compound; symmetry; method; remark; m_h* (harmonic average over directions) [mₑ]
monoclinic Ga3AlPSb3; Cm; r²SCAN; -; 0.120
rhombohedral Cd3HgS2Se2; R3m; TASK; -; 0.316
orthorhombic Cs4Cd2SnSi; Amm2; r²SCAN; -; 0.697
rhombohedral HgCd3ZnTe5; R3m; PBEsol; doubtful: the gap is so narrow that the bands may be inverted; 0.068